crystal, symmetry, system, method, remark, result
RhCo8, I4/mmm, "neutral Co vacancy (next to 10 Co and 2 Rh), 27-atom cell", DFT-r2SCAN, -, density of electronic states g(E) within roughly 0.4 eV on either side of the Fermi level 0.772 states/eV per atom; near-EF spin polarization -60.76 %; total spin magnetic moment of the cell 45.76 Bohr magnetons; largest single-site spin moment (m_max) 2.033 Bohr magnetons
NbRuNiAl, F-43m, "Fe substituting for Ru, 1 in 8", BEEF-vdW, -, density of electronic states g(E) within roughly 0.4 eV on either side of the Fermi level 0.936 states/eV per atom; near-EF spin polarization -0.41 %; total spin magnetic moment of the cell 1.197 Bohr magnetons; largest single-site spin moment (m_max) 1.282 Bohr magnetons
cubic Mo₁₅Ta, Pm3̄m, "W-on-Mo substitution (site 2 of 4), 1 in every 30 substituted", DFT-r2SCAN, -, density of electronic states g(E) within roughly 0.4 eV on either side of the Fermi level 0.546 states/eV per atom
orthorhombic In₄N₂AsSb, Pmm2, "neutral vacant Sb site, calculated in a cell of 32 atoms", DFT-PBEsol, -, density of electronic states g(E) within roughly 0.4 eV on either side of the Fermi level 0.222 states/eV per atom
hexagonal Ti₄N₂PSb, P6̄m2, "Se-on-P substitution, 1 in every 4 substituted", DFT-r2SCAN, -, density of electronic states g(E) within roughly 0.4 eV on either side of the Fermi level 0.499 states/eV per atom
tetragonal SnAg₆Sb, P4/mmm, "Mg-on-Sn substitution, 1 in every 4 substituted", DFT-PBEsol, doubtful, density of electronic states g(E) within roughly 0.4 eV on either side of the Fermi level 0.298 states/eV per atom
trigonal TaZrHfS₆, P312, "neutral Hf self-interstitial, calculated in a cell of 27 atoms", HSE06+D3(BJ), -, density of electronic states g(E) within roughly 0.4 eV on either side of the Fermi level 0.309 states/eV per atom
Pt3Ni, P-6m2, "neutral Ni vacancy, 36-atom cell", HISS, -, density of electronic states g(E) within roughly 0.4 eV on either side of the Fermi level 0.522 states/eV per atom; near-EF spin polarization -12.84 %; total spin magnetic moment of the cell 16.98 Bohr magnetons; largest single-site spin moment (m_max) 1.459 Bohr magnetons